First-principles data

Calculations on one impact of a neutral 15 eV Ar atom on bare GaN(10-10) (incident along the normal, aimed at a point 0.1 Å from the middle of the widest gap between the top atoms, on a line that passes 1.64 Å from N at the top and 1.73 Å from Ga 0.3 Å below the top, slab at 0 K, at the moment of the greatest force on the projectile) with r2SCAN+rVV10 on r2SCAN geometries (remark: not checked against measurements; one trajectory, not a mean) yield a potential energy (relative to the slab at rest and the projectile far away) of 9.80 eV.